Computed values

With r²SCAN ΔSCF on r²SCAN+rVV10 geometries, we obtain for a Cl atom (bonded to Zr, and to In of the surface) of intact adsorbed ZrCl4 on clean amorphous InGaZnO4 (coverage 0.86 per nm²) (remark: not checked against measurements; one small patch, and a learned potential made the glass) a Cl 2p3/2 core-level shift (CLS) from the line of Cl bound to Zr in gas-phase ZrCl4 of -1.24 eV, an initial-state Cl 2p3/2 chemical shift referenced to Zr-bonded Cl in the free ZrCl4 molecule of 0.02 eV and a screening contribution to the Cl 2p3/2 binding energy shift with respect to Cl bound to Zr in gaseous ZrCl4 of -1.26 eV.

Calculations on a Cl atom (bonded to 3 Rh of the surface) of the adsorbed product of the step MoCl5 → MoCl4* + Cl* on bare Rh(111) (coverage 1.01 per nm²) with RPBE ΔSCF on r²SCAN+rVV10 geometries (remark: not checked against measurements; the product may have lower forms) yield a ΔBE(Cl 2p3/2) vs. Cl bonded to H in HCl(g) (adsorbate-free surface work function Φ added) of -3.84 eV.

With r²SCAN ΔSCF on r²SCAN+rVV10 geometries, we obtain for a Cl atom (in Cl4Si2; bonded to Si; one of 4 alike) of the adsorbed product of the step O-H* + O-Si(SiCl3)Cl2* → (O)2Si(SiCl3)Cl* + HCl (earlier: Si2Cl6 binds at O-H and loses Cl as HCl; SiCl3 = trichlorosilyl) on amorphous SiO2 with 4.1 OH per nm² (coverage 0.69 per nm²) (remark: not checked against measurements; one small patch, and a learned potential made the glass; the surface is metastable, as it has a lower form; the product may have lower forms) a Cl 2p3/2 core-level shift (CLS) from the line of Cl bound to Si in gas-phase Si2Cl6 of -0.72 eV, an initial-state Cl 2p3/2 chemical shift referenced to Si-bonded Cl in the free Si2Cl6 molecule of -0.21 eV and a screening contribution to the Cl 2p3/2 binding energy shift with respect to Cl bound to Si in gaseous Si2Cl6 of -0.51 eV.

Calculations on a Cl atom (in C10H9ClHf; bonded to Hf, and to 2 W of the surface) of reacted HfCp2Cl2 (split into C10H9ClHf (on W), H (on W) and Cl (on W)) on bare W(110) (coverage 0.88 per nm²) with r²SCAN ΔSCF on r²SCAN+rVV10 geometries (remark: not checked against measurements; other products may be lower) yield a core-level Cl 2p3/2 binding-energy shift (relative to Cl bonded to Hf in gaseous HfCp2Cl2, after adding the adsorbate-free surface's work function) of 0.16 eV, an initial-state part of the Cl 2p3/2 shift (relative to Cl bonded to Hf in gaseous HfCp2Cl2, after adding the adsorbate-free surface's work function) of 2.77 eV and a final-state (screening) part of the Cl 2p3/2 shift (relative to Cl bonded to Hf in gaseous HfCp2Cl2, after adding the adsorbate-free surface's work function) of -2.61 eV.

With r²SCAN ΔSCF on r²SCAN+rVV10 geometries, we obtain for a Cl atom (in Cl3Si; bonded to Si; one of 3 alike) of the adsorbed product of the step N-H* + SiCl4 → N-SiCl3* + HCl on (0001) surface of β-Si3N4 with NH2 and NH coverages of 6.0 and 6.0 nm⁻² (coverage 0.67 per nm²) (remark: not checked against measurements; the product may have lower forms) a Cl 2p3/2 core-level shift (CLS) from the line of Cl bound to Si in gas-phase SiCl4 of -2.15 eV, an initial-state Cl 2p3/2 chemical shift referenced to Si-bonded Cl in the free SiCl4 molecule of -1.18 eV and a screening contribution to the Cl 2p3/2 binding energy shift with respect to Cl bound to Si in gaseous SiCl4 of -0.97 eV.

Calculations on a Cl atom (in ClHf; bonded to Hf) of the adsorbed product of the step O-H* + (O)2HfCl2* → (O)3HfCl* + HCl (earlier: HfCl4 binds at O-H and loses Cl as HCl, then the grafted group loses Cl as HCl to another O-H) on hydroxylated alpha-phase Al2O3 (0001) with 15.3 × 10¹⁴ bridging OH groups per cm² (coverage 0.73 per nm²) with r²SCAN ΔSCF on r²SCAN+rVV10 geometries (remark: not checked against measurements; the product may have lower forms) yield a Cl 2p3/2 core-level shift (CLS) from the line of Cl bound to Hf in gas-phase HfCl4 of -3.11 eV, an initial-state Cl 2p3/2 chemical shift referenced to Hf-bonded Cl in the free HfCl4 molecule of -2.46 eV and a screening contribution to the Cl 2p3/2 binding energy shift with respect to Cl bound to Hf in gaseous HfCl4 of -0.65 eV.

With PBEsol ΔSCF on r²SCAN+rVV10 geometries, we obtain for a Cl atom (bonded to Si of the surface) of reacted MoOCl4 (split into Cl3MoO (on Ni and Si) and Cl (on Si)) on bare NiSi (010) substrate (Pnma axes, b < a, c) (coverage 0.89 per nm²) (remark: not checked against measurements; the thin slab distorts; the surface is metastable, as it has a lower form; other products may be lower) a ΔBE(Cl 2p3/2) vs. Cl bonded to Mo in MoOCl4(g) (adsorbate-free surface work function Φ added) of -2.64 eV.

With r²SCAN ΔSCF on r²SCAN+rVV10 geometries, we obtain for a Cl atom (in ClMoO2; bonded to Mo; accepting an H bond from O) of the adsorbed product of the step O-H* + MoO2Cl2 → O-MoO2Cl* + HCl on hydroxylated MgO(111), with 13.1 bridging OH per nm² (coverage 1.09 per nm²) (remark: not checked against measurements; the product may have lower forms) a Cl 2p3/2 core-level shift (CLS) from the line of Cl bound to Mo in gas-phase MoO2Cl2 of -5.16 eV, an initial-state Cl 2p3/2 chemical shift referenced to Mo-bonded Cl in the free MoO2Cl2 molecule of -4.24 eV and a screening contribution to the Cl 2p3/2 binding energy shift with respect to Cl bound to Mo in gaseous MoO2Cl2 of -0.92 eV.

With r²SCAN ΔSCF on r²SCAN+rVV10 geometries, we obtain for a Cl atom (in BCl2; bonded to B, and to Si of the surface) of reacted BCl3 (split into BCl2 (on Co and Si) and Cl (on Co and Si)) on clean Si-Co-Si trilayer-terminated CoSi2(111) (coverage 0.91 per nm²) (remark: not checked against measurements; other products may be lower) a ΔBE(Cl 2p3/2) vs. Cl bonded to B in BCl3(g) (adsorbate-free surface work function Φ added) of -2.37 eV, an initial-state part of BE(Cl 2p3/2) + Φ(adsorbate-free surface) − BE(2p3/2 of B-bonded Cl in BCl3 gas) of 0.82 eV and a Cl 2p3/2 BE shift due to final-state effects, referenced to Cl bound to B in BCl3 vapor (WF of the adsorbate-free surface added to the BE) of -3.19 eV.

With r²SCAN ΔSCF on r²SCAN+rVV10 geometries, we obtain for a Cl atom (in Cl3Hf; bonded to Hf) of the adsorbed product of the step HfCl4 → HfCl3* + Cl* on pristine (101) facet of anatase TiO2 (coverage 0.86 per nm²) (remark: not checked against measurements; the product may have lower forms) a Cl 2p3/2 core-level shift (CLS) from the line of Cl bound to Hf in gas-phase HfCl4 of -2.39 eV, an initial-state Cl 2p3/2 chemical shift referenced to Hf-bonded Cl in the free HfCl4 molecule of -1.11 eV and a screening contribution to the Cl 2p3/2 binding energy shift with respect to Cl bound to Hf in gaseous HfCl4 of -1.28 eV.

With RPBE ΔSCF on r²SCAN+rVV10 geometries, we obtain for a Cl atom (bonded to Ta, and to 2 Mo of the surface; one of 2 alike) of intact adsorbed TaCl5 on pristine Mo(110) (coverage 0.89 per nm²) (remark: not checked against measurements; at best metastable, as a reacted form is lower) a Cl 2p3/2 CLS w.r.t. Ta-bound Cl in TaCl5(g) (heavy-neighbour distance 2.27 Å, adsorbate-free surface WF added) of -2.49 eV.

Calculations on a Cl atom (bonded to B) of intact adsorbed BCl3 on bare monoclinic HfO2(-111) (coverage 0.76 per nm²) with r²SCAN ΔSCF on r²SCAN+rVV10 geometries (remark: not checked against measurements) yield a Cl 2p3/2 core-level shift (CLS) from the line of Cl bound to B in gas-phase BCl3 of -2.58 eV, an initial-state Cl 2p3/2 chemical shift referenced to B-bonded Cl in the free BCl3 molecule of -1.40 eV and a screening contribution to the Cl 2p3/2 binding energy shift with respect to Cl bound to B in gaseous BCl3 of -1.18 eV.

Calculations on a Cl atom (bonded to 3 Ru of the surface) of the adsorbed product of the step WCl5 → WCl4* + Cl* on pristine Ru(0001) (coverage 0.99 per nm²) with PBEsol ΔSCF on r²SCAN+rVV10 geometries (remark: not checked against measurements; the product may have lower forms) yield a ΔBE(Cl 2p3/2) vs. Cl bonded to H in HCl(g) (adsorbate-free surface work function Φ added) of -3.24 eV.

With RPBE ΔSCF on r²SCAN+rVV10 geometries, we obtain for a Cl atom (bonded to Hf; one of 2 alike) of intact adsorbed HfCl4 on O-covered Ir(111) (0.25 ML, fcc sites, 2×2) (coverage 0.98 per nm²) (remark: not checked against measurements) a ΔBE(Cl 2p3/2) vs. Cl bonded to Hf in HfCl4(g) (adsorbate-free surface work function Φ added) of -2.51 eV.

Calculations on a Cl atom (in Cl3Hf; bonded to Hf, and to Zn of the surface; one of 2 alike) of the adsorbed product of the step O-H* + HfCl4 → O-HfCl3* + HCl on hydroxylated wurtzite ZnO(0001), with 5.6 bridging OH per nm² (coverage 0.92 per nm²) with PBEsol ΔSCF on r²SCAN+rVV10 geometries (remark: not checked against measurements; the slab has an unscreened polarization field; the product may have lower forms) yield a Cl 2p3/2 core-level shift (CLS) from the line of Cl bound to Hf in gas-phase HfCl4 of -4.15 eV.

Calculations on a Cl atom (in ClMoO2; bonded to Mo) of the adsorbed product of the step Ge-H* + MoO2Cl2 → Ge-MoO2Cl* + HCl on hydrogen-passivated Ge(100)-2×1 surface with a single H on every dimer atom (coverage 0.78 per nm²) with r²SCAN ΔSCF on r²SCAN+rVV10 geometries (remark: not checked against measurements; the product may have lower forms; less sure, as electrons probably drifted into a level that the hole pulls down) yield a Cl 2p3/2 core-level shift (CLS) from the line of Cl bound to Mo in gas-phase MoO2Cl2 of -2.75 eV and a screening contribution to the Cl 2p3/2 binding energy shift with respect to Cl bound to Mo in gaseous MoO2Cl2 of -2.04 eV.

With PBEsol ΔSCF on r²SCAN+rVV10 geometries, we obtain for a Cl atom (bonded to Ta) of intact adsorbed TaCl5 on clean (001) face of TiSi2 in the C54 structure (coverage 0.64 per nm²) (remark: not checked against measurements; the thin slab distorts; the surface is metastable, as it has a lower form; at best metastable, as a reacted form is lower; a charge-transfer final state, so the main line may lie higher) a Cl 2p3/2 CLS w.r.t. Ta-bound Cl in TaCl5(g) (heavy-neighbour distance 2.27 Å, adsorbate-free surface WF added) of -4.89 eV.

With RPBE ΔSCF on r²SCAN+rVV10 geometries, we obtain for a Cl atom (bonded to Ti of the surface) of reacted SiMe3Cl (split into C3H9Si (on N and Ti) and Cl (on Ti)) on bare TiN (100) substrate (coverage 0.86 per nm²) (remark: not checked against measurements; other products may be lower) a core-level Cl 2p3/2 binding-energy shift (relative to Cl bonded to Si in gaseous SiMe3Cl, after adding the adsorbate-free surface's work function) of -4.44 eV.

With PBEsol ΔSCF on r²SCAN+rVV10 geometries, we obtain for a Cl atom (bonded to In) of intact adsorbed InCl3 on bare Si(100) p(2×2) surface with tilted dimers (coverage 0.85 per nm²) (remark: not checked against measurements; partly dissociated, with a bond stretched by over 18%; at best metastable, as a reacted form is lower; a charge-transfer final state, so the main line may lie higher) a Cl 2p3/2 core-level shift (CLS) from the line of Cl bound to In in gas-phase InCl3 of -3.11 eV.

With r²SCAN ΔSCF on r²SCAN+rVV10 geometries, we obtain for a Cl atom (bonded to Al and 2 Ru of the surface) of reacted TiCl4 (split into Cl3Ti (on Al and Ru) and Cl (on Al and Ru)) on bare RuAl (110) substrate (coverage 1.00 per nm²) (remark: not checked against measurements; other products may be lower) a ΔBE(Cl 2p3/2) vs. Cl bonded to Ti in TiCl4(g) (adsorbate-free surface work function Φ added) of -2.44 eV, an initial-state part of BE(Cl 2p3/2) + Φ(adsorbate-free surface) − BE(2p3/2 of Ti-bonded Cl in TiCl4 gas) of 0.27 eV and a Cl 2p3/2 BE shift due to final-state effects, referenced to Cl bound to Ti in TiCl4 vapor (WF of the adsorbate-free surface added to the BE) of -2.71 eV.

Calculations on a Cl atom (bonded to In of the surface) of the adsorbed product of the step MoO2Cl2 → MoO2Cl* + Cl* on bare InP(110) (coverage 0.68 per nm²) with r²SCAN ΔSCF on r²SCAN+rVV10 geometries (remark: not checked against measurements; the product may have lower forms) yield a Cl 2p3/2 core-level shift (CLS) from the line of Cl bound to Mo in gas-phase MoO2Cl2 of -3.91 eV, an initial-state Cl 2p3/2 chemical shift referenced to Mo-bonded Cl in the free MoO2Cl2 molecule of -2.16 eV and a screening contribution to the Cl 2p3/2 binding energy shift with respect to Cl bound to Mo in gaseous MoO2Cl2 of -1.75 eV.

With RPBE ΔSCF on r²SCAN+rVV10 geometries, we obtain for a Cl atom (in Cl3MoO; bonded to Mo, and to Al of the surface; Cl-Mo 2.42 Å, Cl-surface Al 2.39 Å; one of 2 alike) of reacted MoOCl4 (split into Cl3MoO (on Al and Ni) and Cl (on Al and Ni)) on bare NiAl (110) substrate (coverage 1.08 per nm²) (remark: not checked against measurements; other products may be lower) a ΔBE(Cl 2p3/2) vs. Cl bonded to Mo in MoOCl4(g) (adsorbate-free surface work function Φ added) of -2.11 eV.

Calculations on a Cl atom (in ClSi; bonded to Si) of reacted SiCl2 (split into ClSi (on Cu) and Cl (on Cu)) on pristine Cu(111) (coverage 1.14 per nm²) with r²SCAN ΔSCF on r²SCAN+rVV10 geometries (remark: not checked against measurements; other products may be lower) yield a ΔBE(Cl 2p3/2) vs. Cl bonded to Si in SiCl2(g) (adsorbate-free surface work function Φ added) of -2.15 eV, an initial-state part of BE(Cl 2p3/2) + Φ(adsorbate-free surface) − BE(2p3/2 of Si-bonded Cl in SiCl2 gas) of 0.34 eV and a Cl 2p3/2 BE shift due to final-state effects, referenced to Cl bound to Si in SiCl2 vapor (WF of the adsorbate-free surface added to the BE) of -2.49 eV.

With PBEsol ΔSCF on r²SCAN+rVV10 geometries, we obtain for a Cl atom (in Cl2Hf; bonded to Hf) of the adsorbed product of the step HfCl3* → HfCl2* + Cl* (earlier: HfCl4 dissociates at its bond to Cl) on clean (-111) face of ZrO2 in the monoclinic phase (coverage 0.75 per nm²) (remark: not checked against measurements; the product may have lower forms) a Cl 2p3/2 core-level shift (CLS) from the line of Cl bound to Hf in gas-phase HfCl4 of -2.11 eV.